Simulation summary

According to rev-vdW-DF2, O elimination from adsorbed RhO(chd), giving Rh(chd)* and O*, on Rh(100) (chd: 1,3-cyclohexadiene) has a Rh-O distance in the transition state (breaking bond) of 2.46 Å, a magnitude of the transition state's imaginary frequency (rigid slab) of 169 cm-1, a net Bader charge on the adsorbate in the transition state of -0.73 e and a zero-point correction to the forward barrier of -0.03 eV.